With transition-state theory on r2SCAN+rVV10, we obtain for the reaction Si-Si + HF → Si-F + H-Si of one molecule with one Si-Si bond in a-Si:H supercell of composition H12Si108 (hydrogen atomic fraction 10%) (one typical bond, r = 2.36 Å, CN = 4 for the attacked Si and 4 for the leaving Si, all neighbors Si, leaving-atom angles to the bond 88°/102°/111°) (remark: not checked against measurements; a learned potential made the glass; some cells of the glass have a lower form; the highest of 2 saddles; no tunnelling or back reaction) a log10 of the rate per bond in s⁻¹ (in equilibrium with the gas at 1 bar, 400 °C) of -5.0 and a log10 of the rate per bond in s⁻¹ (in equilibrium with the gas at 1 bar, 900 °C) of 0.0. Calculations on the reaction Al-O + H2S → Al-SH + H-O of one molecule with one Al-O bond in glassy Al2O3 (one bond chosen as representative, 1.75 Å long, coordination 4 O at the attacked Al and 3 Al at the leaving O, angles to the bond at that O 123° and 132°) with transition-state theory on r2SCAN+rVV10 (remark: not checked against measurements; a learned potential made the glass; other bonds change too; the search is unsure in glasses with a metal; the attacked bond doesn't fully break; no tunnelling or back reaction) yield a log10 of the rate per bond in s⁻¹ (in equilibrium with the gas at 1 bar, 400 °C) of -28.5 and a log10 of the rate per bond in s⁻¹ (in equilibrium with the gas at 1 bar, 900 °C) of -14.5. With transition-state theory on r2SCAN+rVV10, we obtain for the reaction Si-C + H2 → Si-H + H-C of one molecule with one Si-C bond in amorphous SiBCN (hydrogen content 8 at.%, cell composition Si28B24N54C8H10) (one 1.82 Å bond picked for low TS energy, with 3 N and 1 C on the attacked Si and 1 B and 2 Si on the leaving C, whose other bonds make 106° and 133° with the reacting bond) (remark: not checked against measurements; the glass is a bond-switching model; other bonds change too; this glass's gap and easiest reactions may be those of defects; the attacked bond doesn't fully break; counted from a lower form of the glass; no tunnelling or back reaction) a log10 of the rate per bond in s⁻¹ (in equilibrium with the gas at 1 bar, 400 °C) of -3.5 and a log10 of the rate per bond in s⁻¹ (in equilibrium with the gas at 1 bar, 900 °C) of 0.8. With transition-state theory on r2SCAN+rVV10, we obtain for the reaction Hf-O + NH3 → Hf-NH2 + H-O of one molecule with one Hf-O bond in glassy HfO2 (single site chosen for a low-energy TS and product: bond length 1.92 Å, Hf under attack bound to 7 O, departing O bound to 2 Hf with a bond angle of 113°) (remark: not checked against measurements; a learned potential made the glass; other bonds change too; may be several orders of magnitude too high; the search is unsure in glasses with a metal; the attacked bond doesn't fully break; no tunnelling or back reaction) a log10 of the rate per bond in s⁻¹ (in equilibrium with the gas at 1 bar, 25 °C) of 2.9.